Within r²SCAN, ordered Hf0.8Ti0.2C (R-3m, No. 166) is found to have a density of electronic states g(E) within roughly 0.4 eV on either side of the Fermi level of 0.134 states/eV per atom.